Calculated properties

formula & space group & theory & remark & result & measured \\
\hline
Fe2Ni2Ir & I4/mmm & r2SCAN & - & max. atomic moment 3.22 Bohr magnetons; μ_0M_s 1.63 T; abs(P(EF)) 35 %; magnetic energy difference ΔE = E_other − EFM (lowest-energy other order) 34 meV per magnetic atom & - \\
VTe2 & P-3m1 & PBEsol+DMFT at 600 K with a fixed double counting, paramagnetic & - & gap in the paramagnetic DMFT spectral function 0.0 eV; DMFT quasiparticle mass enhancement m*/mb 2.09; electronic specific heat coefficient γ per formula unit from dynamical mean-field theory 19.6 mJ/(mol K²); maximum DMFT instantaneous local moment √⟨m_z²⟩ 2.16 Bohr magnetons; largest dynamically screened local magnetic moment along a single axis in the paramagnetic phase (DMFT) 1.11 Bohr magnetons & - \\
NaCdOF & P4/mmm & r2SCAN+rVV10 & - & volume 12.6 Å³/atom & - \\
tetragonal BiCoO3 & - & a test of r2SCAN's magnetic order (no splitting calculated) & not an altermagnet & mean AM spin splitting at the HSE06 level 0.000 eV & - \\
MgAl2SbAsSe4 & P3m1 & HSE06 & - & calculated E_gap 1.88 eV & - \\
zinc blende MgS & - & r2SCAN+rVV10 & - & mass density 2.08 g/cm3; E_coh 4.09 eV/atom & MgS (Fm-3m): cohesive energy 185 kcal/mol (six-coordinate structure); MgS (cubic, Fm-3m): density 2.68 g/cm³ (theoretical density) \\
Co2PdZn2 & P4/mmm & r2SCAN+DMFT at 600 K with a fixed double counting, paramagnetic & - & gap in the paramagnetic DMFT spectral function 0.0 eV; maximum DMFT instantaneous local moment √⟨m_z²⟩ 1.50 Bohr magnetons; largest dynamically screened local magnetic moment along a single axis in the paramagnetic phase (DMFT) 0.71 Bohr magnetons & - \\
Fe2O3 & P1 & r2SCAN+U & - & magnetic moment per atom 0.87 μ_B/atom & Fe2O3 (γ (maghemite), cubic): saturation moment per atom 0.48 μB \\
Cu3SnO4 & P1 & r2SCAN+rVV10 & - & enthalpy of formation -1.07 eV/atom & - \\
CrZr2AsSe4 & P3m1 & r2SCAN+rVV10 & - & enthalpy of formation -1.22 eV/atom & - \\
BaYGe2 & Cmcm & r2SCAN & - & enthalpy of formation -0.80 eV/atom & - \\
MgGa2C2 & P3 & r2SCAN & - & mass density 4.18 g/cm3; E_hull (compound itself excluded from the hull) 20 meV per atom; E_coh 4.59 eV/atom; electronic density of states at the Fermi level N(EF) 0.14 per eV per atom & - \\